| crystal | space group | theory | remark | result |
|---|---|---|---|---|
| tetragonal Zn3MgO4 | I-42m | PBE | without LO-TO splitting | highest zone-center phonon frequency 520 cm-1 |
| trigonal ZrSi5C6 | P3m1 | optB88-vdW | doubtful: it includes the strain energy of another functional's geometry | formation energy -0.21 eV/atom |